DFT results

gas-phase ion-pair dissociation e⁻ + ZnF(OH) → Zn(OH)⁺ + F⁻ + e⁻
functional: CCSD(T)//ωB97X-D3(BJ)
remark: not checked against measurements
thermochemical reaction threshold ΔE(0 K): 10.63 eV

the gas-phase dissociative electron attachment e⁻ + Ti(OiPr)4 → Ti(OiPr)3⁻ + OiPr
functional: B2GP-PLYP-D3(BJ)//ωB97X-D3(BJ)
remark: not checked against measurements
thermochemical reaction threshold ΔE(0 K): 4.34 eV